Formula, Symmetry, System, Functional, Result
(100)-oriented K₂SnBr₄ surface, "C2/m, monoclinic", film thickness 18.6 Å, GGA-PBEsol, conduction band minimum below the vacuum level 2.6 eV
(110)-oriented FePd₂Au surface, "P4/mmm, tetragonal", film thickness 7.8 Å, BLYP, calculated electronic band gap 0.0 eV